DFT results

Compound & System & Method & Defect formation energy [eV] \\
\hline
InS$_3$Sc & neutral sulfur monovacancy (next to 2 In and 1 Sc) in a sheet, 20-atom cell, chemical potentials of the pure elements & SevenNet-0 (machine-learned potential) & 1.86 \\